Crystal; Case; Functional; Result
hydrogen–chlorine neutral-atom pair in isolation; lowest unrestricted SCF solution located; scalar-relativistic r²SCAN; "expectation value of the S² operator with the atoms 0.25 Å apart 0.00; expectation value of the S² operator with the atoms 0.3 Å apart 0.00; expectation value of the S² operator with the atoms 0.35 Å apart 0.00; expectation value of the S² operator with the atoms 0.4 Å apart 0.00; expectation value of the S² operator with the atoms 0.45 Å apart 0.00; expectation value of the S² operator with the atoms 0.5 Å apart 0.00"
chromium–lead neutral-atom pair in isolation; lowest unrestricted SCF solution located; scalar-relativistic r²SCAN; "expectation value of the S² operator with the atoms 0.7 Å apart 0.00; expectation value of the S² operator with the atoms 0.8 Å apart 0.00; expectation value of the S² operator with the atoms 0.9 Å apart 0.00; expectation value of the S² operator with the atoms 1 Å apart 0.24; expectation value of the S² operator with the atoms 1.1 Å apart 0.94; expectation value of the S² operator with the atoms 1.2 Å apart 3.20"
calcium–tin neutral-atom pair in isolation; lowest unrestricted SCF solution located; scalar-relativistic r²SCAN; "expectation value of the S² operator with the atoms 2 Å apart 2.01; expectation value of the S² operator with the atoms 2.2 Å apart 2.01; expectation value of the S² operator with the atoms 2.4 Å apart 2.41; expectation value of the S² operator with the atoms 2.6 Å apart 2.43"
an isolated pair of neutral Zn and Nb atoms; lowest electronic state found, spin-unrestricted; scalar-relativistic r²SCAN; "expectation value of the S² operator with the atoms 0.7 Å apart 3.77; expectation value of the S² operator with the atoms 0.8 Å apart 3.77; expectation value of the S² operator with the atoms 0.9 Å apart 3.77; expectation value of the S² operator with the atoms 1 Å apart 3.78; expectation value of the S² operator with the atoms 1.1 Å apart 3.78; expectation value of the S² operator with the atoms 1.2 Å apart 3.79"